First-principles data

the gas-phase dissociation GaCl2(NMe3) → GaCl2 + NMe3; B2GP-PLYP-D3(BJ)//ωB97X-D3(BJ) (remark: not checked against measurements); ΔE<sub>diss</sub>(0 K) 1.29 eV
dissociation of gaseous Ir(O<sub>2</sub>CH)<sub>3</sub> into Ir(O<sub>2</sub>CH)<sub>2</sub> and O<sub>2</sub>CH; PBE0-D3(BJ)//ωB97X-D3(BJ) (remark: not checked against measurements); ΔE<sub>diss</sub>(0 K) 3.27 eV
gas-phase IrOI<sub>2</sub> fragmenting into IrOI and atomic iodine; B2GP-PLYP-D3(BJ)//ωB97X-D3(BJ) (remark: not checked against measurements; includes a large, rough spin-orbit shift; a ground state's spin is unsure); ΔE<sub>diss</sub>(0 K) 2.52 eV
gas-phase dissociation ZnCl(NMe2) → ZnCl + NMe2; CCSD(T)//ωB97X-D3(BJ) (remark: not checked against measurements); ΔE<sub>diss</sub>(0 K) 3.09 eV
gas-phase dissociation SnMe(NH2) → Sn(NH2) + CH3; B2GP-PLYP-D3(BJ)//ωB97X-D3(BJ) (remark: not checked against measurements); ΔE<sub>diss</sub>(0 K) 2.42 eV
gas-phase dissociation TeMe(NCO) → TeMe + NCO; B2GP-PLYP-D3(BJ)//ωB97X-D3(BJ) (remark: not checked against measurements); ΔE<sub>diss</sub>(0 K) 2.65 eV
gas-phase PFBr<sub>2</sub> fragmenting into PFBr and atomic bromine; B2GP-PLYP-D3(BJ)//ωB97X-D3(BJ) (remark: not checked against measurements); ΔE<sub>diss</sub>(0 K) 2.70 eV
gas-phase dissociation GaMe2Et → GaMeEt + CH3; r²SCAN-D4//ωB97X-D3(BJ) (remark: not checked against measurements); ΔE<sub>diss</sub>(0 K) 2.96 eV
gas-phase dissociation CH2FCF2 → CH2=CF2 + F, parent molecule: 1,1,2-trifluoroethyl radical; r²SCAN-D4//ωB97X-D3(BJ) (remark: not checked against measurements); ΔE<sub>diss</sub>(0 K) 2.16 eV
gas-phase dissociation tBuCOOH → CH3C(CH2)(CH3)C(O)OH + H, parent molecule: pivalic acid; PBE0-D3(BJ)//ωB97X-D3(BJ) (remark: not checked against measurements); ΔE<sub>diss</sub>(0 K) 4.18 eV
gas-phase ZrCl<sub>4</sub>(OH<sub>2</sub>) fragmenting into ZrCl<sub>3</sub>(OH<sub>2</sub>) and atomic chlorine; r²SCAN-D4//ωB97X-D3(BJ) (remark: not checked against measurements); ΔE<sub>diss</sub>(0 K) 4.81 eV
dissociation of gaseous MgCl(OH) into MgCl and OH; ωB97M-V//ωB97X-D3(BJ) (remark: not checked against measurements); ΔE<sub>diss</sub>(0 K) 4.66 eV
gas-phase dissociation GeMe3(StBu) → GeMe2(StBu) + CH3; ωB97M-V//ωB97X-D3(BJ) (remark: not checked against measurements); ΔE<sub>diss</sub>(0 K) 3.31 eV
gas-phase SnOF<sub>2</sub> fragmenting into SnOF and atomic fluorine; CCSD(T)//ωB97X-D3(BJ) (remark: not checked against measurements); ΔE<sub>diss</sub>(0 K) 3.88 eV
gas-phase dissociation AlH(tBu) → AlH + tBu; PBE0-D3(BJ)//ωB97X-D3(BJ) (remark: not checked against measurements); ΔE<sub>diss</sub>(0 K) 1.44 eV
gas-phase dissociation HfEtCl2 → HfEtCl + Cl; PBE0-D3(BJ)//ωB97X-D3(BJ) (remark: not checked against measurements; the spin-orbit correction may lower a closed shell slightly too much); ΔE<sub>diss</sub>(0 K) 5.34 eV
gas-phase dissociation MoO2Cl(OEt) → MoOCl(OEt) + O; CCSD(T)//ωB97X-D3(BJ) (remark: not checked against measurements; some of this molecule's thresholds have a large triples correction); ΔE<sub>diss</sub>(0 K) 6.43 eV
the gas-phase dissociation ZrFCl → ZrF + Cl; r²SCAN-D4//ωB97X-D3(BJ) (remark: not checked against measurements; a ground state's spin is unsure); ΔE<sub>diss</sub>(0 K) 5.35 eV
the gas-phase dissociation ScCl3 → ScCl2 + Cl; ωB97M-V//ωB97X-D3(BJ) (remark: not checked against measurements; unsure, as CCSD(T) disagrees); ΔE<sub>diss</sub>(0 K) 5.10 eV
gas-phase dissociation CoCl2(NCMe) → CoCl(NCMe) + Cl, NCMe: acetonitrile; PBE0-D3(BJ)//ωB97X-D3(BJ) (remark: not checked against measurements); ΔE<sub>diss</sub>(0 K) 3.53 eV
gas-phase dissociation ZrCl(OMe)3 → Zr(OMe)3 + Cl; B2GP-PLYP-D3(BJ)//ωB97X-D3(BJ) (remark: not checked against measurements); ΔE<sub>diss</sub>(0 K) 5.22 eV
gas-phase CuH<sub>2</sub> fragmenting into CuH and atomic hydrogen; CCSD(T)//ωB97X-D3(BJ) (remark: not checked against measurements); ΔE<sub>diss</sub>(0 K) 1.21 eV
gas-phase dissociation SiCl(OMe)3 → SiCl(OMe)2 + OCH3; PBE0-D3(BJ)//ωB97X-D3(BJ) (remark: not checked against measurements); ΔE<sub>diss</sub>(0 K) 4.93 eV
the gas-phase dissociation CH2FCHF → CHF=CHF + H, parent molecule: 1,2-difluoroethyl radical; ωB97M-V//ωB97X-D3(BJ) (remark: not checked against measurements); ΔE<sub>diss</sub>(0 K) 1.62 eV